First-principles data

| Formula | Space group | experimental value | Theory | Remark | Formation energy per atom [eV/atom] |
|---|---|---|---|---|---|
| CaPd4Ga6 | P-6m2 | - | DFT-HSE06 | - | -0.7 |
| Hf2SnGeO8 | I-4m2 | - | MACE-MPA-0+D3(BJ) (machine-learned potential) | - | -2.7 |
| MnFePtNi9 | Amm2 | - | DFT (LDA) | doubtful: it includes the strain energy of another functional's geometry | 0.0 |
| TiRu6Al5 | Cmmm | - | optPBE-vdW | doubtful: it includes the strain energy of another functional's geometry | -0.7 |
| HfZrNbS6 | P312 | - | PET-MAD-S 1.6 (machine-learned potential) | doubtful: it includes the strain energy of another functional's geometry | -1.6 |
| YAlN2 | Pna21 | - | r²SCAN+D3(BJ) | doubtful: it includes the strain energy of another functional's geometry | -1.7 |
| Ta4Co3Ru5Al4 | P-43m | - | PET-OMat-S (machine-learned potential) | - | -0.6 |
| Y4BiTe3 | I4/mmm | - | DFT (LDA) | doubtful: it includes the strain energy of another functional's geometry | -1.3 |
| ordered Sn0.6Si0.1Ge0.3 | Imm2 | - | N12 | doubtful: it includes the strain energy of another functional's geometry | 0.1 |
| BaBiS2F | P4/nmm | - | DFT (LDA) | doubtful: it includes the strain energy of another functional's geometry | -2.0 |
| Ca4Ga2N | I41/amd | - | DFT-HSE06 | doubtful: it includes the strain energy of another functional's geometry | -0.6 |
| RbSrSb | P4/nmm | - | LAK | doubtful: it includes the strain energy of another functional's geometry | -0.9 |
| ordered Rb0.5Na0.5PbAs | P3m1 | - | DFT-HSE06 | - | -0.3 |
| Ni3Al | Pmmn | Ni3Al (cubic, Pm-3m): formation enthalpy = -153.1 kJ/mol (298 K) | DFT-HSE06 | doubtful: it includes the strain energy of another functional's geometry | -0.3 |
| In2Se | Cmcm | - | DFT-r2SCAN | - | -0.4 |
| WMo3S3Te5 | Pm | - | r²SCAN+rVV10 | - | -0.5 |
| HfScNbB6 | P-6m2 | - | DFT-PBEsol | - | -1.0 |
| Al2BAs3 | Imm2 | - | DFT-HSE06 | - | -0.3 |
| ordered Zn0.2Cd0.8S0.8Se0.2 | P1 | - | SevenNet-0+D3(BJ) (machine-learned potential) | - | -0.7 |
| Zr2NbIn | P4/mmm | - | rMS-RPBEl | doubtful: it includes the strain energy of another functional's geometry | -0.2 |
| Rb3K2CuAs2 | R-3m | - | PET-OMat-S (machine-learned potential) | - | -0.3 |
| CaAg2GeF8 | Cmmm | - | PET-MAD-S 1.6 (machine-learned potential) | - | -2.5 |
| TaS3 | P21/m | - | rev-vdW-DF2 | - | -1.0 |
| TiCrP | P-62m | - | rMS-RPBEl | - | -0.9 |
| CuAuLi8 | I41/a | - | r²SCAN+SOC | - | -0.1 |
| HfTa2Ge2 | P4/mbm | - | AM05 | doubtful: it includes the strain energy of another functional's geometry | -0.5 |
| NbPo2H | R3m | - | MS-B86bl | doubtful: it includes the strain energy of another functional's geometry | -0.2 |
| YPd3Au4 | I4/mmm | - | MACE-MPA-0 (machine-learned potential) | - | -0.4 |
| SrIn2P2 | R-3m | - | PET-OMAD-S (machine-learned potential) | - | -0.6 |
| Hg4SiGe3S4 | Cm | - | PET-OMAD-S (machine-learned potential) | - | -0.2 |
| Mo4Pd7Pt | C2 | - | vdW-DF-C09 | doubtful: it includes the strain energy of another functional's geometry | -0.2 |
| Mg3LaY2Ir3 | Amm2 | - | r²SCAN+SOC | doubtful: it includes the strain energy of another functional's geometry | -0.7 |